Crystal  Symmetry  Case  Method  Remark  Result
Ta3V2C5  -  (100) film, about 9 Å thick ({211} on the underlying cubic axes), with Nb for the outermost Ta  HSE  -  average DOS within approximately ±0.2 eV of the Fermi level 0.226 states/eV per atom
rubidium hexatitanate (Rb₂Ti₆O₁₃)  C2/m, no. 12  neutral Ti vacancy (site 2 of 3), relative to the pure elements, supercell of 42 atoms  DFT-LDA  doubtful: it includes the strain energy of another functional's geometry  defect formation energy 15.62 eV